the Au1 Cu1 Pt1 Ti1 (100) surface [I-4m2, No. 119] (t_film = 5.8 Å) was studied in r2SCAN, where its E_vac − EF equals 4.90 eV. the Ir8 Ni2 V1 (100) surface [C2/m, No. 12] (t_film = 19.5 Å) was studied in MS1, where its E_vac − EF equals 4.81 eV. Within HSE06, the (010) surface of HfIrAl2 [Cmcm] (19.1 Å film) (remark: doubtful) is found to have an E_vac − EF of 3.53 eV. The (110) surface of ZrTi2C3 [I4/mmm] (8.9 Å film) was studied in HSE06, where its E_vac − EF equals 4.22 eV. Within PBEsol, the Au1 Ca3 Pt2 (100) surface [Cmmm, No. 65] (t_film = 9.8 Å) is found to have an E_vac − EF of 2.80 eV. Within HSE06, the Al4 Cu1 Ru1 (100) surface [P4/nbm, No. 125] (t_film = 11.9 Å) is found to have an E_vac − EF of 4.29 eV. The (001) surface of rock-salt CrN [Fm-3m] (18.2 Å film) was studied in TM (remark: not the ground state), where its E_vac − EF equals 3.73 eV. A sheet of GeSSe [Pmm2] (3 layers) was studied in rVV10 (remark: doubtful), where its E_vac − EF equals 4.57 eV. the C2 N3 Sc8 (110) surface [C2/m, No. 12] (t_film = 16.6 Å) was studied in PBEsol, where its E_vac − EF equals 3.05 eV. The (100) surface of MgNiIn [Pnma] (4.3 Å film) was studied in HSE06, where its E_vac − EF equals 3.50 eV. Within SCAN+rVV10, the Al1 Co1 Hf1 (10-10) surface [P-62m, No. 189] (t_film = 11.8 Å) is found to have an E_vac − EF of 4.16 eV. The (11-20) surface of Ni3GeSi [P-6m2] (11.4 Å film) was studied in LDA, where its E_vac − EF equals 5.16 eV. Within WC, the (100) surface of ScHfCu [P4/nmm] (7.8 Å film) is found to have an E_vac − EF of 2.95 eV. Within PBEsol, the Co1 Ni1 Si3 Ta1 (11-20) surface [R3m, No. 160] (t_film = 9.6 Å) is found to have an E_vac − EF of 4.60 eV. Within PBEsol, the Ba1 Pd1 Sb2 Zn1 (110) surface [P4/nmm, No. 129] (t_film = 7.1 Å) is found to have an E_vac − EF of 3.85 eV. A thin (11-20)-oriented layer of Ge2 Pt2 Zn1 (thickness ≈ 9 Å, indices referred to the ordered cell, Pd substituted for the outermost Pt) was studied in PBEsol, where its E_vac − EF equals 4.54 eV. the Mo3 Nb2 W2 (100) surface [C2/m, No. 12] (t_film = 14.9 Å) was studied in r2SCAN, where its E_vac − EF equals 3.87 eV. the Co5 Si1 (110) surface [P4/mmm, No. 123] (t_film = 7.3 Å) was studied in HISS (remark: doubtful: the cells may be in different spin or electronic states, so their differences needn't come from the stated change), where its E_vac − EF equals 4.12 eV. the Ga2 Mn1 Pd3 (110) surface [P4/mmm, No. 123] (t_film = 6.6 Å) was studied in PBEsol, where its E_vac − EF equals 4.68 eV. Within r2SCAN+D3(BJ)-ATM, the Ga1 Y1 Zn2 (10-10) surface [P6_3/mmc, No. 194] (t_film = 3.7 Å) is found to have an E_vac − EF of 3.36 eV. Within r2SCAN, the (11-20) surface of MoRu2Co [P-6m2] (8.1 Å film) is found to have an E_vac − EF of 4.14 eV. Within PBEsol, the Ni2 Se3 Sn1 (0001) surface [P-3m1, No. 164] (t_film = 15.2 Å) is found to have an E_vac − EF of 4.59 eV. the Ga1 Hf2 Ni4 Zn1 (11-20) surface [P-3m1, No. 164] (t_film = 10.1 Å) was studied in r2SCAN, where its E_vac − EF equals 4.46 eV. the Mo13 W2 (100) surface [P-1, No. 2] (t_film = 10.2 Å) was studied in PBEsol, where its E_vac − EF equals 4.08 eV.